Calculated properties

Crystal; Symmetry; System; Functional; Remark; Core-level Sc 2p binding-energy shift (relative to Sc on Ga's site at charge 0) [eV]
wurtzite GaN; P63mc; F on N's site next to Sc on Ga's site, charge 0, atom: Sc with 3 N at 2.04 to 2.09 Å and 1 F at 2.05 Å, part of the defect; HSE06 ΔSCF on r²SCAN geometries; such values missed their lab check, which had only other elements; 0.08